DFT results

β-Si₃N₄(0001) (NH₂: 6.0 nm⁻², NH: 6.0 nm⁻²), band of the antisymmetric N-H stretch of NH2 bonded to Hf (2 modes per cell) at the reacting site after the step N-Hf(NH2)(NEtMe)2* + NH3 → N-Hf(NH2)2(NEtMe)* + HNEtMe (earlier: Hf(NEtMe)4 binds at N-H and loses NEtMe as HNEtMe, then NH3 replaces the grafted group's NEtMe with NH2, releasing HNEtMe), 1.5 nm² cell by DFT-PBEsol (remark: the product may have lower forms) → mean length of the stretching bonds 1.022 Å
α-cristobalite SiO2(101) with 4.9 single silanols per nm², band of the Si-O stretch of OH bonded to Si (mixed with the motion of the slab's own bonds; the higher in wavenumber of 2 such; 2 modes per cell) at the reacting site after the step O-SiMe3* + AlMe3 → O-AlMe2* + SiMe4 (earlier: SiMe3(NMe2) binds at O-H and loses NMe2 as HNMe2), 1.6 nm² cell by rev-vdW-DF2 (remark: the product may have lower forms) → mean length of the stretching bonds 1.632 Å
hydroxylated monoclinic HfO2(-111), with 2.3 terminal OH and 2.3 bridging OH per nm², band of the O-H stretch of OH bonded to Hf (one mode per cell) at the reacting site before the step O-H* + O-Hf(OH)3* → (O)2Hf(OH)2* + H2O (earlier: HfCl4 binds at O-H and loses Cl as HCl, then H2O replaces the grafted group's Cl with OH, releasing HCl (three times)), 1.3 nm² cell by DFT-PBEsol → mean length of the stretching bonds 0.963 Å
Si(110) slab with H atoms on the remaining surface sites, band of the antisymmetric Sn-H stretch of SnH3 bonded to Si (one mode per cell) at the reacting site after the step SnH4(g) → SnH3* + H* (at two bonded surface atoms (bare Si and bare Si)), 1.3 nm² cell by DFT-PBEsol (remark: the product may have lower forms) → mean length of the stretching bonds 1.720 Å